Calculated properties

AlGaN2 in Cmmm; SCAN0; energy of mixing from GaN and AlN in the P42/mnm structure: 5.226 meV/atom
Lu2Ge2O7 in C2/m; DFT (PBEsol); shear modulus (Hill average): 51.48 GPa; Young's modulus (Hill average): 137.2 GPa; Poisson's ratio (Hill average): 0.333; longitudinal speed of sound in a polycrystal: 5.514 km/s; transverse speed of sound in a polycrystal: 2.760 km/s
ordered Cs$_{1.5}$Rb$_{0.5}$N$_3$Br in P4, #75; DFT (PBEsol); static dielectric constant: 7.2
ordered Ga$_{0.5}$Al$_{0.5}$P$_{0.25}$Sb$_{0.75}$ in Pmm2, #25; DFT (PBEsol) (remark: doubtful: the gap is so narrow that the bands may be crossed or inverted); calculated band gap: 0.14 eV
CrB$_2$ in P6$_3$/mmc, #194; DFT-LDA; density of states within about 0.4 eV of the Fermi level: 0.371 states/eV per atom
Ca$_2$YS$_3$ in P$\bar{3}$m1, #164; DFT-LDA (remark: without LO-TO splitting); highest zone-center phonon frequency: 319 cm⁻¹
Ba4As in Pm-3m; r2SCAN meta-GGA; density of states within about 0.2 eV of the Fermi level: 0.991 states/eV per atom; Drude plasma energy (mean over directions): 2.075 eV; resistivity times mean free path, ρλ (mean over directions): 33.45 10⁻¹⁶ Ω m²
In$_5$SnBiSb$_2$Te in P1, #1; MACE-MPA-0+D3(BJ) (machine-learned potential); transverse speed of sound in a polycrystal: 1.478 km/s; elastic Debye temperature: 150.3 K
MgCdIn4O8 in F-43m; HISS; calculated band gap: 3.94 eV
Ti3Cu in Pm-3n; DFT-LDA; formation energy: -0.10 eV per atom
Sc$_3$GaP$_4$ in Pm, #6; DFT-LDA; density of states within about 0.2 eV of the Fermi level: 0.100 states/eV per atom
ordered Mg$_{0.5}$Cd$_{0.5}$S$_{0.5}$Se$_{0.5}$ in P3m1, #156; HSE06 hybrid DFT; calculated band gap: 2.25 eV